Calculated properties

compound & case & functional & remark & result \\
\hline
initially bare Rh(100), after adsorbing 27.9 O per nm² & removal of one surface atom as Rh(g), 1.15 nm² cell & RPBE//r²SCAN+rVV10 & not checked against measurements; a rebuilt layer, which a real surface needn't reach; an upper bound & energy required for removal at the least strongly held site found, any ligands being taken from the surface 5.51 eV \\
V_N near the SiO$_2$/GaN interface on the polar faces of GaN & GaN side of interface 1, the Ga-face (0001) of GaN facing SiO$_2$, 1.3 Å in, 4 Ga neighbours & HSE06 hybrid DFT & one site in one model; this method missed its lab check & A$_{iso}$(69Ga) of the atom with the highest spin population, q = -2 2331.8 MHz \\
am-Al$_2$O$_3$ with a surface OH concentration of 7.2 per nm² & surface Al atom (bonded to 4 O; 3.0 Å below the adsorbate-free surface's top heavy atom) beside reacted W(NtBu)2(NMe2)2 (turned into C12H31N4W (with H from the slab, on O)), θ = 0.45 nm⁻² & PBEsol ΔSCF on r²SCAN+rVV10 geometries & its lab check passed, but had no case like this; one small patch, and a learned potential made the glass; the surface is metastable, as it has a lower form; its calibration, in a metal, may not carry over; other products may be lower & E$_B$(Al 2p3/2) (adsorbate-free surface E$_{vac}$ = 0, calibrated to one experimental line) 79.13 eV \\
Si-O acid hydrolysis of Si(OCH$_2$CH$_3$)$_3$-OCH$_2$CH$_3$ by H$_3$O⁺(aq) & plus 3 explicit H2O, etchant conc. 1 M, proceeding associatively & r²SCAN-D4/SMD//B3LYP-D4 & this method missed its lab check; probably too high, as the hydronium must stay beside the bond & Gibbs free energy of the reactant complex relative to the separated reactants at 25 °C 12.4 kJ mol⁻¹; ΔG‡(TS1) vs. separated reactants (Si–O formation + H transfer, 25 °C) 81.1 kJ mol⁻¹; ΔG of the adduct intermediate with respect to the separate reactants at 25 °C 63.0 kJ mol⁻¹; ΔG$_{TS2}$ (Si-O breaking + H transfer, T = 25 °C, relative to the free reactants) 76.3 kJ mol⁻¹; Gibbs energy ΔG of the post-reactive complex relative to the reactants at infinite separation (25 °C) 14.9 kJ mol⁻¹ \\
removal of PH$_3$ from gaseous BCl$_3$(PH$_3$) to leave BCl$_3$ & - & B2GP-PLYP-D3(BJ)//ωB97X-D3(BJ) & not checked against measurements & bond dissociation energy (BDE) at 0 K 0.27 eV \\
clean (100) surface of TiN & reaction [C6H4N3]* + MoCl5 → Cl* + [C6H4N3]MoCl4* at a full inhibitor layer of benzotriazole (bound by benzotriazole → C6H4N3* + ½ H2; 5.0 per nm²), A = 1.78 nm² per cell & optB88-vdW//r²SCAN+rVV10 & not checked against measurements; a structure isn't fully relaxed; from a constrained structure, not a true saddle & transition-state energy relative to the separated reactants 5.45 eV \\
gas-phase dissociative electron attachment e⁻ + Hhfac → CF3C(OH)CC(O)CF3⁻ + H & parent molecule: hexafluoroacetylacetone (enol) & B2GP-PLYP-D3(BJ)//ωB97X-D3(BJ) & not checked against measurements & thermochemical threshold at 0 K 1.69 eV \\
4H-SiC & Mg incorporated on the Si sublattice, Wyckoff 2a site with 4 C neighbours, mean distance 1.88 Å, chemical potentials set to the elemental phases & r²SCAN with HSE06 band edges & a lower state may be missing; not checked against measurements & E$_{form}$ (E$_F$ at midgap) 3.66 eV; stable charge state q at midgap E$_F$ -2 e \\
AlN & In incorporated on the Al sublattice, ground-state configuration in each charge state & HSE06 hybrid DFT & not checked against measurements & lowest principal elastic dipole moment at charge 0 (positive sign: defect expands the lattice) 11.5 eV; median of the three elastic dipole tensor eigenvalues for the defect with charge 0 (positive when the crystal tends to expand) 11.5 eV; largest principal value of the elastic dipole tensor in charge state 0 (positive for lattice expansion) 11.8 eV \\
amorphous 2:2:1 indium-gallium-zinc oxide & O atom (bonded to 1 In, 1 Ga and 1 Zn; 1.69 Å from the defect) at interstitial H (charge +1; as a hydroxyl; nearest metals Ga at 2.3 Å, Ga at 2.5 Å, Zn at 2.6 Å, In at 2.7 Å and Zn at 3.2 Å) & LAK on r²SCAN geometries & such values missed their lab check; a learned potential made the glass & ¹⁷O quadrupole coupling C_Q (eQV_zz/h) 4.00 MHz \\
clean Mo(110) & reaction Ru(EtCp)2 → Ru(EtCp)* + EtCp* (Ru(EtCp)2 = bis(ethylcyclopentadienyl)ruthenium) at a full inhibitor layer of aniline (bound by aniline → C6H6N* + ½ H2; 2.6 per nm²), 1.54 nm² surface unit cell, gas-phase pressure of 10 Pa & transition-state theory on rev-vdW-DF2//r²SCAN+rVV10 & not checked against measurements; from a constrained structure, not a true saddle; its electronic state is in doubt; with estimated vibrations & lg(k/s⁻¹) for the reaction starting from the adsorbed state, 250 °C -49.3 \\
the reaction Al(dmap)Cl* → Al(dmap)* + Cl* on Al/Ni-terminated NiAl(110) & dmap: 1-dimethylamino-2-propoxide & RPBE//rev-vdW-DF2 & the top lies below the separated reactants or products & E$_a$ from the adsorbed reactant 0.68 eV \\
AsGaIn≡As• centre near the interface of Al$_2$O$_3$ on As-terminated In$_{0.5}$Ga$_{0.5}$As(001) & 1.4 Å into the In0.5Ga0.5As from interface 2, the lower As-terminated (001) face of In0.5Ga0.5As against Al2O3, total charge +1, reaction: As-H + H in a bond of the channel → bare As + H2 & HISS & one path at one site in one model; the bonds that change differ from those named; an end point may not be fully relaxed; more than one step, with one saddle converged; the reactants have a lower arrangement; not checked against measurements & E$_a$ (forward) 2.03 eV \\
CH$_3$NCCH$_2$(ads) → CH$_2$CNCH$_2$(ads) + H(ads) on Si-terminated NiSi$_2$(111) & - & harmonic transition-state theory on RPBE//rev-vdW-DF2 & - & base-10 logarithm of the forward reaction rate constant in s⁻¹ at 200 °C 0.5; base-10 logarithm of the forward reaction rate constant in s⁻¹ at 300 °C 2.6; base-10 logarithm of the forward reaction rate constant in s⁻¹ at 400 °C 4.1; log10 of the reverse rate constant in s⁻¹ at 300 °C, per site at unit coverages 7.7; log10 of the reaction probability per incident gas molecule at 300 °C -7.2 \\
isolated Al⁰–Au⁰ atom pair & ΔE = E$_{pair}$ − ΣE_atom, lowest electronic state identified & scalar-relativistic r²SCAN & not checked against measurements & pair interaction energy at an interatomic distance of 0.6 Å 833.2 eV; pair interaction energy at an interatomic distance of 0.7 Å 494.1 eV; pair interaction energy at an interatomic distance of 0.8 Å 306.1 eV; pair interaction energy at an interatomic distance of 0.9 Å 193.7 eV; pair interaction energy at an interatomic distance of 1 Å 122.6 eV; pair interaction energy at an interatomic distance of 1.1 Å 77.15 eV \\
amorphous InGaZnO$_4$ with one added K atom & charge state +1, averaged over cells & r²SCAN+rVV10 on r²SCAN geometries & not checked against measurements; a learned potential made the glass; a lower path may be missing & ΔE‡ for 10 Å migration from the lowest-energy site 3.04 eV \\